According to r2SCAN meta-GGA, the complex formed by interstitial hydrogen and tantalum replacing zirconium (H_i–Ta_Zr) in monoclinic zirconium oxide (space group P2_1/c) (charge 0, C1 symmetry, local vibrational mode: the 2nd highest of 3) has a mode kinetic energy fraction on the defect H of 0.95 and a modal KE fraction (O neighbour, 2.14 Å from defect H) of 0.03.

According to r2SCAN meta-GGA, interstitial N in beta-Si3N4 (space group P63/m) (charge 0, C1 but nearly Cs symmetry, local vibrational mode: the highest of 2, mainly a stretch of N-N) has a mode kinetic energy fraction on the defect N of 0.51, a mode kinetic energy fraction on N at 1.32 Å from the defect's N of 0.46 and an inclination to the c axis of the motion of the nitrogen atom in the defect of 89 °.

At the r2SCAN meta-GGA level, the complex formed by interstitial fluorine and a lattice vacancy (F_i–V_Si) in Si (elemental silicon) (charge -1, Cs symmetry, local vibrational mode: the only one, mainly a stretch of Si-F) (remark: the ground state's spin is unsure) shows a mode kinetic energy fraction on the defect F of 0.58, a kinetic energy fraction of the mode localized on a Si neighbor at 1.62 Å from the defect F of 0.41 and an angle between ⟨111⟩ and the displacement of the defect F atom of 4 °.

According to r2SCAN meta-GGA, Ga on In's site next to interstitial O in bixbyite In2O3 (space group Ia-3) (charge +2, C1 symmetry, local vibrational mode: the 2nd highest of 2, an asymmetric O-O-O stretch) has a mode kinetic energy fraction on the defect O of 0.42, a kinetic energy distribution (KED) fraction of the mode for O at 1.45 Å from the defect O (higher-share atom of 2) of 0.19, a fraction of the mode's kinetic energy on an O atom 1.45 Å from the defect O (smaller fraction of 2 such atoms) of 0.19 and an angle between ⟨110⟩ and the displacement of the defect O atom of 4 °.

According to r2SCAN meta-GGA, interstitial hydrogen (H_i) in zircon-type hafnium(IV) silicate (charge -1, C2h symmetry, local vibrational mode: the 2nd highest of 2, a bend or wag of H across its bonds to Si and Si) has a mode kinetic energy fraction on the defect H of 0.95 and an inclination to the c axis of the motion of the hydrogen atom in the defect of 30 °.

At the r2SCAN meta-GGA level, the complex formed by carbon replacing oxygen and boron replacing silicon (C_O–B_Si) in alpha-quartz silicon(IV) oxide (charge 0, C1 symmetry, local vibrational mode: the 3rd highest of 3, in a phonon gap) (remark: may lie within the host's longitudinal optical band) shows a fractional contribution of a nearby silicon atom to the kinetic energy of the mode (greater of 2 such contributions) of 0.23, a modal KE fraction (O neighbour, 1.36 Å from defect B) of 0.18, a modal KE fraction (O neighbour, 1.35 Å from defect B) of 0.16, a normalised kinetic energy distribution (KED) weight of the Si atom contributing less to the mode out of 2 nearby of 0.15, a mode kinetic energy fraction on the defect B of 0.14 and a mode kinetic energy fraction on the defect C of 0.02.

According to r2SCAN meta-GGA, lithium replacing gallium (Li_Ga) in GaN (gallium mononitride) (charge 0, Cs but nearly C3v symmetry, local vibrational mode: the 3rd highest of 5, mostly of atoms other than the defect's Li, in a phonon gap) has a modal KE fraction (N neighbour, 2.16 Å from defect Li) of 0.63, a modal KE fraction (N neighbour, 2.10 Å from defect Li) of 0.08, a fractional contribution to the mode kinetic energy from a Ga atom in the neighbourhood of the defect of 0.06 and a mode kinetic energy fraction on the defect Li of 0.05.

According to r2SCAN meta-GGA, the complex formed by interstitial hydrogen and interstitial hydrogen (H_i–H_i) in monoclinic hafnium dioxide (space group P2_1/c) (charge 0, C1 symmetry, local vibrational mode: the 3rd highest of 4, a rattling of H2 mixed with its rotation, which is far from harmonic) has a proportion of the vibrational mode's kinetic energy carried by one atom of the defect's hydrogen pair of 0.91 and a proportion of the vibrational mode's kinetic energy carried by the other atom of the defect's H pair of 0.07.

According to r2SCAN meta-GGA, the complex formed by interstitial hydrogen and carbon replacing oxygen (H_i–C_O) in corundum (aluminium oxide) (charge +1, C1 symmetry, local vibrational mode: the 2nd highest of 3, a bend or wag of H across its bond to C) has a mode kinetic energy fraction on the defect H of 0.93, a modal KE fraction (Al neighbour, 1.89 Å from defect H) of 0.02, a modal KE fraction (Al neighbour, 1.90 Å from defect H) of 0.02 and an inclination to the c axis of the motion of the hydrogen atom in the defect of 57 °.

At the r2SCAN meta-GGA level, the complex formed by interstitial hydrogen and a native carbon interstitial (H_i–C_i) in 4H-carborundum (space group P6_3mc) (4H polytype, charge -1, C1 symmetry, local vibrational mode: the highest of 7 found about its light atoms, mainly a stretch of C-H) (remark: further local modes may be missing) shows a mode kinetic energy fraction on the defect H of 0.93, a mode kinetic energy fraction on the defect C of 0.07 and an inclination to the c axis of the motion of the hydrogen atom in the defect of 42 °.

According to r2SCAN meta-GGA, the complex formed by an oxygen-site vacancy and silicon replacing gallium (V_O–Si_Ga) in InGaZnO4 (indium gallium zinc oxide) (space group P2/m) (Ga and Zn ordered in rows, charge +1, C1 but nearly Cs symmetry, local vibrational mode: the 4th highest of 4, mostly of atoms other than the defect's Si) has a kinetic energy distribution (KED) fraction for the more strongly contributing of 2 O atoms located 1.65 Å from the defect Si of 0.37, a KE(O)/KE(mode) for O at 1.65 Å from defect Si (lower ratio of 2 such atoms) of 0.35, a modal KE fraction (O neighbour, 1.63 Å from defect Si) of 0.12, a modal KE fraction (O neighbour, 1.64 Å from defect Si) of 0.09 and a mode kinetic energy fraction on the defect Si of 0.06.

According to r2SCAN meta-GGA, interstitial N in wurtzite ZnO (space group P63mc) (charge 0, Cs symmetry, local vibrational mode: the 3rd highest of 3, in a phonon gap) has a modal KE fraction (O neighbour, 1.37 Å from defect N) of 0.34, a mode kinetic energy fraction on the defect N of 0.23, a greater of the fractional contributions to the mode kinetic energy from the 2 Zn neighbours 1.93 Å away from the N of the defect of 0.14, a lesser of the fractional contributions to the mode kinetic energy from the 2 Zn neighbours 1.93 Å away from the N of the defect of 0.12 and an inclination to the c axis of the motion of the nitrogen atom in the defect of 51 °.

At the r2SCAN meta-GGA level, the complex formed by interstitial hydrogen and interstitial hydrogen (H_i–H_i) in C (carbon) (space group Fd-3m) (charge 0, C3v symmetry, local vibrational mode: the 2nd highest of 3, shared by the defect's H and H) shows a proportion of the vibrational mode's kinetic energy carried by the defect H with the smaller separation from its closest C of 0.72, a fraction of the mode's kinetic energy on the defect H atom that is farther from its nearest C of 0.22, a kinetic energy fraction of the mode localized on a C neighbor at 1.01 Å from the defect H of 0.05 and an angle of the motion from a ⟨111⟩ direction (for the defect's H with the shorter distance to its nearest C) of 0 degrees.

According to r2SCAN meta-GGA, the complex formed by interstitial hydrogen and nitrogen replacing arsenic (H_i–N_As) in GaAs (gallium monoarsenide) (charge +1, C3v symmetry, local vibrational mode: the 2nd highest of 4, a bend or wag of H across its bond to N, 2-fold degenerate) has a mode kinetic energy fraction on the defect H of 0.92 and a mode kinetic energy fraction on the defect N of 0.07.

At the r2SCAN meta-GGA level, the complex formed by interstitial hydrogen and fluorine replacing oxygen (H_i–F_O) in ordered Hf0.5Zr0.5O2 (space group Pc) (polar orthorhombic phase, Hf and Zr in alternate (001) planes, charge -2, at a 3-fold site of O, C1 symmetry, local vibrational mode: the 2nd highest of 3) shows a mode kinetic energy fraction on the defect H of 0.97.